Formula, System, Functional, Remark, Result
reduced-density amorphous InGaZnO4 (ρ = 5.53 g cm⁻³), "In atom (with a share of the trapped electrons; neighbours O at 2.11, 2.17, 2.21 and 2.54 Å; nearest metal Zn at 2.73 Å; 1.75 Å from the defect) at an O vacancy with one H 3.2 Å away (charge -1; as H on metal; the missing O was bonded to 3 In and 1 Ga; the metals nearest to the vacant site are Zn at 1.4 Å, In at 1.8 Å, In at 2.3 Å, Ga at 3.0 Å and Ga at 3.5 Å)", r2SCAN ΔSCF, "not checked against measurements; a learned potential made the glass; metals trap two of the electrons, and in HSE06 such forms are almost never as stable as charge +1; includes a lasting rearrangement of the glass; without the cell's charged background, about 0.2 eV higher per unit of positive charge", In 3d XPS binding energy shift vs. the mean over In atoms in the defect-free film -0.18 eV
a-In–Ga–Zn–O with cation ratio In:Ga:Zn = 3:1:1, "In atom (neighbours O at 2.14, 2.15, 2.20, 2.20 and 2.31 Å; H at 1.89 Å; nearest metal Zn at 3.05 Å; 1.89 Å from the defect) at interstitial H (charge -1; as H on metal; nearest metals In at 1.9 Å, In at 2.2 Å, Ga at 2.8 Å, Zn at 2.9 Å and In at 2.9 Å)", r2SCAN ΔSCF, "not checked against measurements; a learned potential made the glass; usually not the lowest form at this charge; without the cell's charged background, about 0.2 eV higher per unit of positive charge", In 3d XPS binding energy shift vs. the mean over In atoms in the defect-free film -0.43 eV
GaN, "In_Ga-Zn_Ga associate, charge -1, atom: In with 4 N at 2.08 to 2.12 Å, part of the defect", PBEsol ΔSCF on r2SCAN geometries, "such values missed their lab check, which had only other elements", In 3d core-level binding energy shift relative to substitutional In on the Ga site in charge state 0 -0.47 eV
a-In–Ga–Zn–O with cation ratio In:Ga:Zn = 3:1:2, "In atom (neighbours O at 2.02, 2.10, 2.18 and 2.49 Å; H at 1.70 Å; nearest metal In at 3.19 Å; 1.7 Å from the defect) at an O vacancy with one H 2.3 Å away (charge -1; as H on metal; the missing O was bonded to 3 In and 1 Ga; the metals nearest to the vacant site are Ga at 1.8 Å, In at 2.1 Å, In at 2.3 Å, In at 2.7 Å and Zn at 3.0 Å)", HSE06 ΔSCF on r2SCAN geometries, "not checked against measurements; a learned potential made the glass; the structure isn't a minimum in HSE06; it may ionize in a larger cell; metals trap two of the electrons, and in HSE06 such forms are almost never as stable as charge +1; without the cell's charged background, about 0.2 eV higher per unit of positive charge", In 3d XPS binding energy shift vs. the mean over In atoms in the defect-free film -0.11 eV
amorphous HfO2 on amorphous In3GaZn2O8, In atom (bonded to 5 O at 2.11 to 2.28 Å and 1 N at 2.36 Å; bonded to the added N; 2.7 Å into the amorphous In3GaZn2O8 from the interface) at N on O's site with added H (charge 0; 2.4 Å into the amorphous In3GaZn2O8 from the interface) in a stack, r2SCAN ΔSCF on HSE06 geometries, atoms' shifts narrowly missed their lab check; one small model of the interface, defect-induced shift in the In 3d binding energy of the same atom 0.28 eV
amorphous In-Ga-O with In:Ga = 3:1, "In atom (neighbours O at 2.04, 2.15, 2.17, 2.21 and 2.27 Å; nearest metal Ga at 2.97 Å; 2.4 Å from the defect) at an O vacancy (charge +2; the missing O was bonded to 2 In and 1 Ga; nearest metals In at 2.3 Å, Ga at 2.3 Å, In at 2.4 Å, Ga at 3.2 Å and In at 3.4 Å)", r2SCAN ΔSCF, "not checked against measurements; a learned potential made the glass; includes a lasting rearrangement of the glass; without the cell's charged background, about 0.2 eV higher per unit of positive charge", In 3d XPS binding energy shift vs. the mean over In atoms in the defect-free film 0.64 eV
amorphous In-Zn-O with In:Zn = 1:2, "In atom (with a share of the trapped electrons; neighbours O at 2.17, 2.20, 2.26 and 2.29 Å; nearest metal Zn at 2.76 Å; 2.33 Å from the defect) at an O vacancy holding one H (charge -1; as H on metal; the missing O was bonded to 2 In and 2 Zn; nearest metals Zn at 1.9 Å, In at 2.1 Å, In at 2.3 Å, Zn at 2.7 Å and Zn at 3.2 Å)", r2SCAN ΔSCF, "not checked against measurements; a learned potential made the glass; it may ionize in a larger cell; metals trap two of the electrons, and in HSE06 such forms are almost never as stable as charge +1; without the cell's charged background, about 0.2 eV higher per unit of positive charge", In 3d XPS binding energy shift vs. the mean over In atoms in the defect-free film -0.58 eV
a-In–Ga–Zn–O with cation ratio In:Ga:Zn = 2:3:1, "In atom (neighbours O at 2.13, 2.14, 2.15, 2.19, 2.25 and 2.41 Å; nearest metal Ga at 3.15 Å; 2.79 Å from the defect) at interstitial H (charge +1; as a hydroxyl; nearest metals Ga at 2.5 Å, In at 2.6 Å, Zn at 2.7 Å, In at 2.8 Å and Ga at 2.8 Å)", HSE06 ΔSCF on r2SCAN geometries, "not checked against measurements; a learned potential made the glass; without the cell's charged background, about 0.2 eV higher per unit of positive charge", In 3d XPS binding energy shift vs. the mean over In atoms in the defect-free film 0.18 eV
a-In–Ga–Zn–O with cation ratio In:Ga:Zn = 3:2:1, "In atom (with a share of the trapped electrons; neighbours O at 2.10, 2.28 and 2.33 Å; H at 1.86 Å; nearest metal Ga at 2.60 Å; 1.84 Å from the defect) at an O vacancy with one H 2.3 Å away (charge -1; as H on metal; the missing O was bonded to 2 In and 2 Ga; the metals nearest to the vacant site are In at 1.8 Å, Ga at 2.2 Å, In at 2.4 Å, Ga at 2.4 Å and In at 2.8 Å)", r2SCAN ΔSCF, "not checked against measurements; a learned potential made the glass; metals trap two of the electrons, and in HSE06 such forms are almost never as stable as charge +1; without the cell's charged background, about 0.2 eV higher per unit of positive charge", In 3d XPS binding energy shift vs. the mean over In atoms in the defect-free film -0.33 eV
amorphous Al2O3 on amorphous In3GaZn2O8, In atom (bonded to 4 O at 1.98 to 2.20 Å; 3.3 Å from the defect's centre; 6.7 Å into the amorphous In3GaZn2O8 from the other interface) at an O vacancy (charge 0; 6.8 Å into the amorphous In3GaZn2O8 from the interface) in a stack, PBEsol ΔSCF on HSE06 geometries, atoms' shifts narrowly missed their lab check; one small model of the interface; includes a wider rearrangement of the stack; atoms move off their sites, defect-induced shift in the In 3d binding energy of the same atom 0.00 eV; contribution of initial-state effects to the indium 3d XPS shift compared with the same atom without the defect 0.03 eV; core-hole screening contribution to the In 3d shift with respect to the same atom in the absence of the defect -0.03 eV
amorphous In-Zn-O with In:Zn = 5:1, "In atom (with a share of the trapped electrons; neighbours O at 2.08, 2.08 and 2.15 Å; nearest metal In at 2.97 Å; 2.36 Å from the defect) at an O vacancy holding one H (charge -1; as H on metal; the missing O was bonded to 4 In; nearest metals In at 1.7 Å, In at 2.4 Å, In at 2.4 Å, In at 2.8 Å and Zn at 3.4 Å)", LAK ΔSCF on r2SCAN geometries, "not checked against measurements; a learned potential made the glass; metals trap two of the electrons, and in HSE06 such forms are almost never as stable as charge +1; without the cell's charged background, about 0.2 eV higher per unit of positive charge", In 3d XPS binding energy shift vs. the mean over In atoms in the defect-free film -0.31 eV
HfO2 on In-terminated InP(001), In atom (bonded to 2 O at 2.06 to 2.32 Å and 2 P at 2.52 to 2.55 Å; 2.6 Å from the defect's centre; 0.8 Å into the InP from the interface) at interstitial H (charge +1; at the interface) in a stack, HSE06 ΔSCF, atoms' shifts narrowly missed their lab check; one small model of the interface, In 3d XPS chemical shift relative to the average binding energy inside defect-free InP 0.42 eV
a-In–Ga–Zn–O with cation ratio In:Ga:Zn = 5:1:6, "In atom (neighbours O at 2.12, 2.15, 2.15, 2.18 and 2.34 Å; nearest metal Zn at 2.99 Å), defect-free, quenched sample 6", r2SCAN ΔSCF, not checked against measurements; a learned potential made the glass, In 3d XPS binding energy shift vs. the mean over In atoms in the defect-free film -0.04 eV
amorphous In-Ga-Zn oxide (In:Ga:Zn = 1:4:1), "In atom (neighbours O at 2.09, 2.15, 2.16 and 2.25 Å; H at 1.83 Å; nearest metal Ga at 3.21 Å; 1.83 Å from the defect) at interstitial H (charge -1; as H on metal; nearest metals In at 1.8 Å, In at 3.0 Å, Ga at 3.1 Å, Ga at 3.2 Å and Ga at 3.2 Å)", r2SCAN ΔSCF, "not checked against measurements; a learned potential made the glass; usually not the lowest form at this charge; includes a lasting rearrangement of the glass; without the cell's charged background, about 0.2 eV higher per unit of positive charge", In 3d XPS binding energy shift vs. the mean over In atoms in the defect-free film -0.27 eV
a-In–Ga–Zn–O with cation ratio In:Ga:Zn = 5:1:3, "In atom (with a share of the trapped electrons; neighbours O at 2.16, 2.17 and 2.57 Å; H at 1.74 Å; nearest metal In at 2.76 Å; 1.53 Å from the defect) at an O vacancy with one H 2.4 Å away (charge -1; as H on metal; the missing O was bonded to 2 In, 1 Ga and 1 Zn; the metals nearest to the vacant site are In at 1.5 Å, In at 1.8 Å, Zn at 2.6 Å, Ga at 2.9 Å and Zn at 3.7 Å)", LAK ΔSCF on r2SCAN geometries, "not checked against measurements; a learned potential made the glass; it may ionize in a larger cell; metals trap two of the electrons, and in HSE06 such forms are almost never as stable as charge +1; without the cell's charged background, about 0.2 eV higher per unit of positive charge", In 3d XPS binding energy shift vs. the mean over In atoms in the defect-free film -0.65 eV
amorphous In-Ga-O with In:Ga = 1:5, "In atom (neighbours O at 2.06, 2.08, 2.18, 2.18 and 2.23 Å; nearest metal Ga at 3.12 Å; 1.93 Å from the defect) at an O vacancy (charge +2; the missing O was bonded to 1 In and 2 Ga; nearest metals In at 1.9 Å, Ga at 2.0 Å, Ga at 2.6 Å, Ga at 2.7 Å and In at 3.3 Å)", LAK ΔSCF on r2SCAN geometries, "not checked against measurements; a learned potential made the glass; includes a lasting rearrangement of the glass; without the cell's charged background, about 0.2 eV higher per unit of positive charge", In 3d XPS binding energy shift vs. the mean over In atoms in the defect-free film 0.30 eV